First-principles data

formula  case  theory  ¹¹B Fermi contact term A_iso [MHz]  b(¹¹B) (A∥ = a + 2b) [MHz]  e²qQ/h for ¹¹B [MHz]  Voronoi atomic spin population ρ [electrons]
zinc blende BN  pair made of a boron-site vacancy and a nitrogen-site vacancy, charge -1, spin 1/2, about Cs symmetry, nucleus: B with 4 N at 1.48 to 1.60 Å, 3.04 Å from the atom with the most spin, mean of 2 alike  PBEsol on HSE06 geometries  -3.77  0.72  -1.06  0.000